BiI3 [P-31m], Se on I's site | r2SCAN+rVV10 with HSE06 band edges | zero phonon line (electron capture at charge 0) 1.77 eV | relaxation energy (electron capture at charge 0) 0.53 eV | mean phonon energy (electron capture at charge 0) 15 meV | lower bound on the Huang Rhys factor (electron capture at charge 0) 34.8 | classical barrier to nonradiative capture (electron capture at charge 0) 0.72 eV | emission peak if radiative (electron capture at charge 0) 1.24 eV
Ag2BiSbSe4 [No. 74], V_Bi center | HSE06 hybrid DFT | transition level above valence band (0/-1) 0.00 eV | transition level below conduction band (0/-1) 0.66 eV | transition level above valence band (-1/-2) 0.00 eV | transition level below conduction band (-1/-2) 0.66 eV | transition level above valence band (-2/-3) 0.00 eV | transition level below conduction band (-2/-3) 0.66 eV
HfZrO4 [Pc], vacancy of O next to a vacancy of O, an ordered alloy | PBE0 | transition level above valence band (+4/+2) 4.06 eV | transition level above valence band (+2/+1) 4.20 eV | transition level above valence band (+1/0) 4.29 eV | transition level above valence band (0/-2) 5.35 eV | transition level above valence band (-2/-4) 5.67 eV
BaInP [No. 62], (101) face, top layer BaP, then Ba | r2SCAN+rVV10 | tensile surface stress averaged over directions 0.9 N/m
Ba3W2O9 [No. 167], V_O center, site 18e at 0.85 0 0.25 | r2SCAN with HSE06 band edges (remark: further charges may be stable) | transition level above valence band (+2/+1) 2.86 eV | transition level below conduction band (+2/+1) 2.15 eV | transition level above valence band (+1/0) 2.97 eV | transition level below conduction band (+1/0) 2.04 eV
AuCl [No. 141], V_Cl center | r2SCAN+rVV10 with HSE06 band edges | unpaired electrons (charge +1) 0.00 | unpaired electrons (charge 0) 1 | unpaired electrons (charge -1) 0.00
KNaLaNbO5 [No. 129], V_K center | r2SCAN with HSE06 band edges (remark: further charges may be stable) | zero phonon line (electron capture at charge 0) 3.82 eV | relaxation energy (electron capture at charge 0) 1.67 eV | mean phonon energy (electron capture at charge 0) 49 meV | lower bound on the Huang Rhys factor (electron capture at charge 0) 34.3 | classical barrier to nonradiative capture (electron capture at charge 0) 0.69 eV | emission peak if radiative (electron capture at charge 0) 2.14 eV
HfSiO4 [I41/amd], F on O's site next to La on Hf's site | r2SCAN meta-GGA (remark: the host may rearrange around F_O–La_Hf(-2)) | metastable transition level above valence band (-1/-2) 4.38 eV
CaSb2F8 [No. 12], (110) face, top layer F, then F and Sb, from the bulk band edges | HSE06 hybrid DFT | ionization energy 7.0 eV
SrZn2As2 [No. 164], V_As center | r2SCAN with HSE06 band edges (remark: further charges may be stable) | transition level above valence band (+1/-1) 0.83 eV | transition level below conduction band (+1/-1) 0.31 eV | transition level above valence band (-1/-2) 0.84 eV | transition level below conduction band (-1/-2) 0.31 eV
Ba3Ti2O7 [No. 42], (250) face, top layer BaO2 (out of Ba3Ti2O7), then BaTiO2 (out of Ba3Ti2O7), Ba2TiO5 (out of Ba3Ti2O7), Ba2Ti2O5 (out of Ba3Ti2O7) and Ba3Ti2O7, from the bulk band edges | HSE06 hybrid DFT | electron affinity 1.6 eV
tetragonal BaNi2As2 [No. 139], (001) face, top layer a half layer of Ba, then As | r2SCAN meta-GGA | outer atoms move out from slab middle (Ba) -0.42 Å